Calculated properties

Q: What does DFT-r2SCAN give for Ni<sub>5</sub>Co<sub>6</sub>Ir [Cmmm, No. 65] (under uniaxial strain of +1.5% in the [001] direction)?
A: The calculated band gap is 0.00 eV.

Task: estimate the SOGGA11 result for ZnPt<sub>3</sub>V<sub>2</sub> [P4/mmm, No. 123].
Answer: volume 14.5 Å³ per atom

Q: What does DFT-PBEsol give for ZrCa<sub>2</sub>O<sub>4</sub> [I4/mmm, No. 139] (remark: without LO-TO splitting)?
A: The top optical phonon is 645 cm⁻¹.

Task: estimate the rev-vdW-DF2 result for WNb<sub>2</sub>MoSe<sub>8</sub> [Pmm2, No. 25].
Answer: energy of formation -0.72 eV per atom